At the harmonic transition-state theory on r²SCAN+rVV10//rev-vdW-DF2 level, *AlCl₂F → *AlClF + *Cl on the Al/Co-terminated CoAl(110) facet (remark: the same calculation in rev-vdW-DF2 missed its lab check on barriers; the slab's lower magnetic state isn't used) shows a log10(k_f/s⁻¹) at 200 °C of 11.9, a log10(k_f/s⁻¹) at 300 °C of 12.0, a log10(k_f/s⁻¹) at 400 °C of 12.1, a log10 of the reverse rate coefficient in s⁻¹ per surface site at 300 °C, for unit coverages of the reacting species of 8.1 and a log10 γ at 300 °C, γ = reaction probability per gas-surface collision of 0.0.
According to harmonic transition-state theory on optB88-vdW//rev-vdW-DF2, Ti(CH3)Cl3_ads → Ti(CH2)Cl3_ads + H_ads on silicon-terminated TiSi2(111) with the C54 structure (remark: the same calculation in rev-vdW-DF2 missed its lab check on barriers) has a log10(k_f/s⁻¹) at 200 °C of 2.7, a log10(k_f/s⁻¹) at 300 °C of 4.4, a log10(k_f/s⁻¹) at 400 °C of 5.7, a log10 of the reverse rate coefficient in s⁻¹ per surface site at 300 °C, for unit coverages of the reacting species of 4.9 and a log10 γ at 300 °C, γ = reaction probability per gas-surface collision of -4.1.
At the harmonic transition-state theory on r²SCAN+rVV10//rev-vdW-DF2 level, the reaction AlH2(N(CH3)3)* → AlH(N(CH3)3)* + H* on W(110) (remark: the same calculation in rev-vdW-DF2 missed its lab check on barriers) shows a log10(k_f/s⁻¹) at 200 °C of 12.8, a log10(k_f/s⁻¹) at 300 °C of 12.9, a log10(k_f/s⁻¹) at 400 °C of 13.0 and a log10 of the reverse rate coefficient in s⁻¹ per surface site at 300 °C, for unit coverages of the reacting species of 10.3.
According to harmonic transition-state theory on RPBE//rev-vdW-DF2, the reaction MoBr2* + H* → MoBr* + HBr* on Si-terminated Mo3Si(110) has a log₁₀(k_1/s⁻¹), forward step, per site with θ = 1 for each adsorbed reactant, T = 200 °C of 3.0, a log₁₀(k_1/s⁻¹), forward step, per site with θ = 1 for each adsorbed reactant, T = 300 °C of 4.9, a log₁₀(k_1/s⁻¹), forward step, per site with θ = 1 for each adsorbed reactant, T = 400 °C of 6.2 and a log10 of the reverse rate coefficient in s⁻¹ per surface site at 300 °C, for unit coverages of the reacting species of 11.7.